First-principles data

crystal; system; theory; remark; result
reaction CH3* → CH2* + H* on Al-terminated γ-TiAl(110) precovered with 10.2 CH3 per nm²; supercell area of 1.37 nm²; r2SCAN+rVV10//rev-vdW-DF2; "the same calculation in rev-vdW-DF2 missed its lab check on clean surfaces' barriers; the surface itself rearranges; the layer rearranges into a lower form than its reference; the layer has a lower arrangement that the search missed; counts from the reactant's rearranged layer; the top may be too high, as its layer is in a higher form than the reactant's; may include a further rebuilding of the surface; the slab's lower magnetic state isn't used"; "forward activation barrier from the adsorbed reactant 0.37 eV; reverse reaction barrier with respect to separately adsorbed products 1.63 eV"
Zr(CH₃CH(CH₂)CH₃)Cl₃* -> ZrCl₃* + CH₃CH(CH₂)CH₃* on D023-ZrAl₃(110), Al terminated; -; optB88-vdW//rev-vdW-DF2; the same calculation in rev-vdW-DF2 missed its lab check; forward activation barrier from the adsorbed reactant 0.56 eV
reaction Rh(MeCp)(chd)* → Rh(chd)* + (MeCp)* on Rh(111) precovered with 5.7 NH per nm²; 1.57 nm² cell, chd: 1,3-cyclohexadiene; optB88-vdW//rev-vdW-DF2; "the same calculation in rev-vdW-DF2 missed its lab check on clean surfaces' barriers; the barrier may be far too high, as the path may not begin at the reactant's lowest pose; DFT didn't follow the whole path"; "forward activation barrier from the adsorbed reactant 1.42 eV; apparent activation energy relative to the gas-phase reactant 0.38 eV"
CH₂CHCH₂* → CH₂CHCH* + H* on Al-precovered Al/Ir-terminated IrAl(110) (3.9 Al/nm²); supercell area of 1.02 nm²; rev-vdW-DF2; "this method missed its lab check on clean surfaces' barriers; the barrier may be too high, as the path starts above the reactants' lowest state"; "forward activation barrier from the adsorbed reactant 1.08 eV; reverse reaction barrier with respect to separately adsorbed products 1.30 eV; transition-state destabilization relative to the clean surface, both energies referenced to the gas (positive = less stable) -0.19 eV"
the reaction HCl* → Cl* + H* on Al-terminated Al3Ti(110) precovered with 11.4 Cl per nm²; 1.4 nm² cell; rev-vdW-DF2; "this method missed its lab check on clean surfaces' barriers; the surface itself rearranges; the layer rearranges into a lower form than its reference; an adsorbed state may be short-lived; the layer has a lower arrangement that the search missed; counts from the reactant's rearranged layer; the top may be too high, as its layer is in a higher form than the reactant's; may include a further rebuilding of the surface"; "forward activation barrier from the adsorbed reactant 0.50 eV; reverse reaction barrier with respect to separately adsorbed products 1.23 eV"
RuF₅(ads) → RuF₄(ads) + F(ads) on Ru(0001) at a F precoverage of 11.8 nm⁻²; supercell area of 1.02 nm²; RPBE//rev-vdW-DF2; "an adsorbed state may be short-lived; the barrier may be too high, as the path starts above the reactants' lowest state; the reactant is unbound in this method, so this means little"; forward activation barrier from the adsorbed reactant 0.49 eV
reaction N2H4* → 2 NH2* on Mo(321) precovered with 1.2 PhEt per nm²; 1.67 nm² cell, PhEt: ethylbenzene; optB88-vdW//rev-vdW-DF2; the same calculation in rev-vdW-DF2 missed its lab check on clean surfaces' barriers; "forward activation barrier from the adsorbed reactant 0.11 eV; reverse reaction barrier with respect to separately adsorbed products 3.68 eV"
reaction Cu(dmap)2* → Cu(dmap)* + dmap* on Al-terminated θ-CuAl2(001) precovered with 21.9 Cu per nm²; 1.83 nm² cell, dmap: 1-dimethylamino-2-propoxide; rev-vdW-DF2; "this method missed its lab check on clean surfaces' barriers; the surface itself rearranges; a bond is so stretched that an adsorbate may be little more than its pieces; the layer has a lower arrangement that the search missed; the saddle has no imaginary mode on a rigid slab; the layer rearranges into a lower form than its reference; the layer is metastable"; forward activation barrier from the adsorbed reactant 0.30 eV
bond scission in SiH₄* yielding SiH₃* + H* on Si-terminated NiSi₂(111) after adsorption of an additional 15.6 Si atoms nm⁻²; supercell area of 1.15 nm²; r2SCAN+rVV10//rev-vdW-DF2; the same calculation in rev-vdW-DF2 missed its lab check on clean surfaces' barriers; "forward activation barrier from the adsorbed reactant 0.86 eV; apparent activation energy relative to the gas-phase reactant 0.68 eV; transition-state destabilization relative to the clean surface, both energies referenced to the gas (positive = less stable) 0.12 eV"
reaction NiCl2* → NiCl* + Cl* on Ni-terminated δ-Ni2Si(100) (axes b < a < c) precovered with 5.7 Cl per nm²; supercell area of 1.05 nm²; r2SCAN+rVV10//rev-vdW-DF2; "the same calculation in rev-vdW-DF2 missed its lab check on clean surfaces' barriers; an adsorbed state may be short-lived; it may split as it lands; the saddle has no imaginary mode on a rigid slab"; forward activation barrier from the adsorbed reactant 0.76 eV
H-elimination step cyclo[CH(CH₃)CH₂CH₂CH₂CH₂]* → cyclo[C(CH₃)CH₂CH₂CH₂CH₂]* + H* on a HfN(100) slab with Hf/N termination; -; optB88-vdW//rev-vdW-DF2; the same calculation in rev-vdW-DF2 missed its lab check; "forward activation barrier from the adsorbed reactant 1.57 eV; apparent activation energy relative to the gas-phase reactant 0.86 eV"
reaction CHCCHC* → 2 CHC* on Ni/Si-terminated NiSi(010) (axes b < a < c); -; RPBE//rev-vdW-DF2; the surface itself rearranges; forward activation barrier from the adsorbed reactant 1.32 eV
dissociation of adsorbed SiHOCH(CH₃)₂ into adsorbed SiOCH(CH₃)₂ and H on Si/Ti-terminated C54 TiSi₂(131) (a < b < c setting); -; RPBE//rev-vdW-DF2; -; forward activation barrier from the adsorbed reactant 0.61 eV
the reaction CH3OH* → CH3O* + H* on Si-terminated HfSi(210) (axes b < c < a); -; RPBE//rev-vdW-DF2; -; "forward activation barrier from the adsorbed reactant 0.57 eV; apparent activation energy relative to the gas-phase reactant -0.04 eV"
reaction cyclo[CCCHCHCH]* → CHCHCHCC* on Al/Cu-terminated η2-CuAl(001) (axes b < c < a); -; rev-vdW-DF2; this method missed its lab check; forward activation barrier from the adsorbed reactant 1.81 eV
the reaction CH3CH(CH3)NC(CH3)NC(CH3)CH3* → CH3CH(CH2)NC(CH3)NC(CH3)CH3* + H* on Al-terminated NiAl(100); -; optB88-vdW//rev-vdW-DF2; the same calculation in rev-vdW-DF2 missed its lab check; "forward activation barrier from the adsorbed reactant 1.18 eV; apparent activation energy relative to the gas-phase reactant -2.52 eV"
surface reaction HCHO_ads → HCO_ads + H_ads on Ti₅Si₃(0001), Si/Ti termination; -; r2SCAN+rVV10//rev-vdW-DF2; "the same calculation in rev-vdW-DF2 missed its lab check; run without spin, with rev-vdW-DF2's change with spin added; the program warned about an electronic state"; "forward activation barrier from the adsorbed reactant 0.90 eV; apparent activation energy relative to the gas-phase reactant -2.50 eV"
surface reaction Al(CH₃)₂ClF_ads → Al(CH₃)₂Cl_ads + F_ads on RuAl(110), Al/Ru termination; -; RPBE//rev-vdW-DF2; "an adsorbate has partly split; only an estimate, as no saddle converged"; forward activation barrier from the adsorbed reactant 0.60 eV
reaction Co(tmeda)Cl2* → Co(tmeda)Cl* + Cl* on Si-terminated CoSi2(111); tmeda: tetramethylethylenediamine; RPBE//rev-vdW-DF2; -; "forward activation barrier from the adsorbed reactant 0.07 eV; apparent activation energy relative to the gas-phase reactant -0.23 eV"
H abstraction from (CH₃)₂NNH₂* forming CH₃N(CH₂)NH₂* and H* on Ir(111) functionalized with 3.1 acac per nm²; 1.61 nm² cell, acac: acetylacetonate; rev-vdW-DF2; "this method missed its lab check on clean surfaces' barriers; the layer has a lower arrangement that the search missed; the layer rearranges into a higher form than its reference, and a lower one may exist; the search may have missed a lower arrangement of the layer"; "forward activation barrier from the adsorbed reactant 0.99 eV; apparent activation energy relative to the gas-phase reactant 0.56 eV"
the reaction Ta(CH3)Cl2* → Ta(CH3)Cl* + Cl* on N-terminated ε-TaN(10-11); -; r2SCAN+rVV10//rev-vdW-DF2; the same calculation in rev-vdW-DF2 missed its lab check; forward activation barrier from the adsorbed reactant 0.26 eV
CHC(O)O* → CO₂* + CH* on Pt(111); -; r2SCAN+rVV10//rev-vdW-DF2; the same calculation in rev-vdW-DF2 missed its lab check; forward activation barrier from the adsorbed reactant 0.71 eV
the reaction SiH2Br2* → SiHBr2* + H* on Sc/Si-terminated ScSi(010) (axes c < a < b); -; optB88-vdW//rev-vdW-DF2; "the same calculation in rev-vdW-DF2 missed its lab check; an adsorbate has partly split; it probably has a faster way to split; further bonds break past the saddle; the top lies below the separated reactants or products"; forward activation barrier from the adsorbed reactant 0.60 eV
the reaction TiCp2* → Ti(cyclo[CCHCHCHCH])(Cp)* + H* on Si-terminated TiSi(210) (axes b < c < a); -; r2SCAN+rVV10//rev-vdW-DF2; "the same calculation in rev-vdW-DF2 missed its lab check; the surface itself rearranges"; forward activation barrier from the adsorbed reactant 0.57 eV
SiH₃SiH₂SiH₂–H bond-breaking step Si₃H₈* → SiH₃SiH₂SiH₂* + H* on Si-terminated t-MoSi₂(112) with 4.0 N(CH₃)₂ nm⁻² preadsorbed; supercell area of 1.24 nm²; rev-vdW-DF2; this method missed its lab check on clean surfaces' barriers; "forward activation barrier from the adsorbed reactant 0.84 eV; reverse reaction barrier with respect to separately adsorbed products 1.29 eV; apparent activation energy relative to the gas-phase reactant 0.40 eV"
reaction Ni(tmeda)(CH3)Cl* → Ni(tmeda)Cl* + CH3* on Al-terminated Ni2Al3(10-11); tmeda: tetramethylethylenediamine; r2SCAN+rVV10//rev-vdW-DF2; "the same calculation in rev-vdW-DF2 missed its lab check; a bond is so stretched that an adsorbate may be little more than its pieces"; forward activation barrier from the adsorbed reactant 0.37 eV